Simulation summary

Co2LiGe (space group Fm-3m, cubic)
functional: LDA
elastic stiffness coefficient c44: 139.7 GPa
Poisson's ratio ν_H in the Hill approximation: 0.256
polycrystalline P-wave velocity: 6.521 km/s
polycrystalline transverse sound velocity: 3.737 km/s
Θ_D (elastic): 570.7 K

InScTe2 (space group R-3m, rhombohedral)
functional: PET-OMAD-S (machine-learned potential)
elastic stiffness coefficient c44: 33.71 GPa
Poisson's ratio ν_H in the Hill approximation: 0.228
polycrystalline P-wave velocity: 3.356 km/s
polycrystalline transverse sound velocity: 1.993 km/s
Θ_D (elastic): 213.6 K

CoIrLaO6 (space group P312, trigonal)
functional: MACE-MPA-0 (machine-learned potential)
elastic stiffness coefficient c44: 42.00 GPa
Poisson's ratio ν_H in the Hill approximation: 0.356
polycrystalline P-wave velocity: 4.947 km/s
polycrystalline transverse sound velocity: 2.341 km/s
Θ_D (elastic): 332.5 K

Cu2Ti (space group P6/mmm, hexagonal)
functional: SevenNet-l3i5 (machine-learned potential)
elastic stiffness coefficient c44: 24.53 GPa
Poisson's ratio ν_H in the Hill approximation: 0.382
polycrystalline P-wave velocity: 5.029 km/s
polycrystalline transverse sound velocity: 2.201 km/s
Θ_D (elastic): 311.4 K

Cr2La2O3Se2 (space group I4/mmm, tetragonal)
functional: PBEsol
remark: not the ground state
elastic stiffness coefficient c44: 42.81 GPa
maximum local spin moment: 2.747 μB

Cd4SSe3 (space group P-4m2)
functional: PET-OMAD-S (machine-learned potential)
elastic stiffness coefficient c44: 21.75 GPa
Poisson's ratio ν_H in the Hill approximation: 0.371
polycrystalline P-wave velocity: 3.658 km/s
polycrystalline transverse sound velocity: 1.654 km/s
Θ_D (elastic): 184.6 K

CuRh2Pt (space group I4/mmm)
functional: MACE-MPA-0 (machine-learned potential)
elastic stiffness coefficient c44: 125.7 GPa
Poisson's ratio ν_H in the Hill approximation: 0.318
polycrystalline P-wave velocity: 4.927 km/s
polycrystalline transverse sound velocity: 2.543 km/s
Θ_D (elastic): 352.1 K

Pt2NiV (space group P4/mmm, tetragonal)
functional: PET-OMat-S (machine-learned potential)
elastic stiffness coefficient c44: 114.3 GPa
Poisson's ratio ν_H in the Hill approximation: 0.304
polycrystalline P-wave velocity: 4.893 km/s
polycrystalline transverse sound velocity: 2.598 km/s
Θ_D (elastic): 359.8 K

Cu2HfCa (space group P4/mmm, tetragonal)
functional: PET-OMat-S (machine-learned potential)
elastic stiffness coefficient c44: 28.98 GPa
Poisson's ratio ν_H in the Hill approximation: 0.294
polycrystalline P-wave velocity: 3.835 km/s
polycrystalline transverse sound velocity: 2.073 km/s
Θ_D (elastic): 256.2 K

Zr3C2 (space group R-3c)
functional: PET-OMAD-S (machine-learned potential)
elastic stiffness coefficient c44: 82.34 GPa
Poisson's ratio ν_H in the Hill approximation: 0.288
polycrystalline P-wave velocity: 6.414 km/s
polycrystalline transverse sound velocity: 3.502 km/s
Θ_D (elastic): 470.7 K

Ga2Ba (space group I4_1/amd, tetragonal)
functional: PET-MAD-S 1.6 (machine-learned potential)
remark: doubtful: the cell is unstable against strain in DFT
elastic stiffness coefficient c44: 26.17 GPa
Poisson's ratio ν_H in the Hill approximation: 0.281

TlNa2PO4 (space group I-42m, tetragonal)
functional: MACE-MPA-0 (machine-learned potential)
remark: doubtful: the cell is unstable against strain in DFT
elastic stiffness coefficient c44: 9.08 GPa
Poisson's ratio ν_H in the Hill approximation: 0.381
polycrystalline P-wave velocity: 3.707 km/s
polycrystalline transverse sound velocity: 1.626 km/s
Θ_D (elastic): 220.6 K

PdPtScY (space group F-43m, cubic)
functional: PBEsol
elastic stiffness coefficient c44: 27.93 GPa
Poisson's ratio ν_H in the Hill approximation: 0.387
polycrystalline P-wave velocity: 4.133 km/s
polycrystalline transverse sound velocity: 1.775 km/s
Θ_D (elastic): 223.7 K

AlCu2BSe4 (space group I-4, tetragonal)
functional: SevenNet-l3i5+D3(BJ) (machine-learned potential)
elastic stiffness coefficient c44: 32.12 GPa
Poisson's ratio ν_H in the Hill approximation: 0.345
polycrystalline P-wave velocity: 4.498 km/s
polycrystalline transverse sound velocity: 2.190 km/s
Θ_D (elastic): 274.6 K

ilmenite-type SnMgO3 (space group R-3, rhombohedral)
functional: r2SCAN
elastic stiffness coefficient c44: 78.32 GPa
highest phonon frequency at q = 0 for the cell used in the calculation: 641.0 cm⁻¹
Poisson's ratio ν_H in the Hill approximation: 0.275
polycrystalline P-wave velocity: 7.015 km/s
polycrystalline transverse sound velocity: 3.908 km/s
Θ_D (elastic): 577.7 K

AlGa3In4Sb8 (space group P-4m2, tetragonal)
functional: PET-OMat-S (machine-learned potential)
elastic stiffness coefficient c44: 28.64 GPa
Poisson's ratio ν_H in the Hill approximation: 0.273
empirically estimated Vickers hardness: 3.228 GPa
polycrystalline P-wave velocity: 3.622 km/s
polycrystalline transverse sound velocity: 2.025 km/s
Θ_D (elastic): 208.7 K

PdTiZr (space group P4/mmm, tetragonal)
functional: SevenNet-l3i5 (machine-learned potential)
elastic stiffness coefficient c44: 42.72 GPa
Poisson's ratio ν_H in the Hill approximation: 0.390
polycrystalline P-wave velocity: 4.879 km/s
polycrystalline transverse sound velocity: 2.071 km/s
Θ_D (elastic): 264.8 K

B4N2PAs (space group P3m1, trigonal)
functional: HISS
elastic stiffness coefficient c44: 173.6 GPa
Poisson's ratio ν_H in the Hill approximation: 0.177
empirically estimated Vickers hardness: 28.75 GPa
polycrystalline P-wave velocity: 10.92 km/s
polycrystalline transverse sound velocity: 6.838 km/s
Θ_D (elastic): 1077 K

MoTiZr (space group I4mm, tetragonal)
functional: PBEsol
elastic stiffness coefficient c44: -12.34 GPa
directionally averaged bare plasma frequency: 4.429 eV
ab-plane unscreened plasma frequency: 4.961 eV
c-axis unscreened plasma energy: 3.104 eV
direction-averaged resistivity scaling figure of merit (ρ_0λ): 7.441 10⁻¹⁶ Ω m²
ρλ figure of merit for basal-plane transport: 6.064 10⁻¹⁶ Ω m²

MnCr7 (space group I4/mmm)
functional: PET-OMat-S (machine-learned potential)
elastic stiffness coefficient c44: 96.26 GPa
Poisson's ratio ν_H in the Hill approximation: 0.241
polycrystalline P-wave velocity: 6.687 km/s
polycrystalline transverse sound velocity: 3.904 km/s
Θ_D (elastic): 571.0 K

Ge2Sn3 (space group R3m, rhombohedral)
functional: PET-MAD-S 1.6 (machine-learned potential)
elastic stiffness coefficient c44: 19.11 GPa
Poisson's ratio ν_H in the Hill approximation: 0.306
empirically estimated Vickers hardness: 3.184 GPa
polycrystalline P-wave velocity: 3.709 km/s
polycrystalline transverse sound velocity: 1.962 km/s
Θ_D (elastic): 209.2 K

Ca4PBiO (space group I4mm, tetragonal)
functional: SevenNet-0 (machine-learned potential)
elastic stiffness coefficient c44: 21.72 GPa
Poisson's ratio ν_H in the Hill approximation: 0.282
polycrystalline P-wave velocity: 4.507 km/s
polycrystalline transverse sound velocity: 2.482 km/s
Θ_D (elastic): 282.0 K

In2ZnLaAg (space group I4mm, tetragonal)
functional: SevenNet-0 (machine-learned potential)
elastic stiffness coefficient c44: 14.83 GPa
Poisson's ratio ν_H in the Hill approximation: 0.391
polycrystalline P-wave velocity: 3.203 km/s
polycrystalline transverse sound velocity: 1.357 km/s
Θ_D (elastic): 158.1 K

Zn4MgSe3Te2 (space group R3m, rhombohedral)
functional: PET-MAD-S 1.6 (machine-learned potential)
elastic stiffness coefficient c44: 18.58 GPa
Poisson's ratio ν_H in the Hill approximation: 0.297
polycrystalline P-wave velocity: 4.034 km/s
polycrystalline transverse sound velocity: 2.166 km/s
Θ_D (elastic): 243.7 K

H4PbNCl3 (space group R3)
functional: PET-MAD-S 1.6 (machine-learned potential)
elastic stiffness coefficient c44: 7.76 GPa
Poisson's ratio ν_H in the Hill approximation: 0.392
polycrystalline P-wave velocity: 3.292 km/s
polycrystalline transverse sound velocity: 1.390 km/s
Θ_D (elastic): 173.5 K

In3AlP2Sb2 (space group P3m1)
functional: MACE-MPA-0 (machine-learned potential)
elastic stiffness coefficient c44: 15.98 GPa
Poisson's ratio ν_H in the Hill approximation: 0.344
empirically estimated Vickers hardness: 2.841 GPa
polycrystalline P-wave velocity: 4.057 km/s
polycrystalline transverse sound velocity: 1.979 km/s
Θ_D (elastic): 214.8 K

RuGe2Al6 (space group P-62m)
functional: PET-OMat-S (machine-learned potential)
elastic stiffness coefficient c44: 18.19 GPa
Poisson's ratio ν_H in the Hill approximation: 0.382
polycrystalline P-wave velocity: 4.942 km/s
polycrystalline transverse sound velocity: 2.163 km/s
Θ_D (elastic): 284.4 K

Ge2SnS2Se (space group P3m1, trigonal)
functional: PET-OMat-S (machine-learned potential)
elastic stiffness coefficient c44: 27.53 GPa
Poisson's ratio ν_H in the Hill approximation: 0.265
polycrystalline P-wave velocity: 3.543 km/s
polycrystalline transverse sound velocity: 2.004 km/s
Θ_D (elastic): 231.7 K

Cu3WTi4 (space group P4/mmm, tetragonal)
functional: MACE-MPA-0 (machine-learned potential)
elastic stiffness coefficient c44: 66.65 GPa
Poisson's ratio ν_H in the Hill approximation: 0.336
polycrystalline P-wave velocity: 4.864 km/s
polycrystalline transverse sound velocity: 2.416 km/s
Θ_D (elastic): 327.4 K

Ag2ZnTiS4 (space group I-4)
functional: SevenNet-0 (machine-learned potential)
elastic stiffness coefficient c44: 18.03 GPa
Poisson's ratio ν_H in the Hill approximation: 0.375
polycrystalline P-wave velocity: 4.016 km/s
polycrystalline transverse sound velocity: 1.794 km/s
Θ_D (elastic): 213.8 K

Cr2FeCoAl8 (space group I4/mmm)
functional: PET-OMat-S (machine-learned potential)
remark: not the ground state
elastic stiffness coefficient c44: 130.5 GPa
Poisson's ratio ν_H in the Hill approximation: 0.271
polycrystalline P-wave velocity: 7.084 km/s
polycrystalline transverse sound velocity: 3.974 km/s
Θ_D (elastic): 552.0 K

HgCdMgSe3 (space group P3m1, trigonal)
functional: PET-OMat-S (machine-learned potential)
elastic stiffness coefficient c44: 13.25 GPa
Poisson's ratio ν_H in the Hill approximation: 0.346
polycrystalline P-wave velocity: 3.417 km/s
polycrystalline transverse sound velocity: 1.657 km/s
Θ_D (elastic): 180.1 K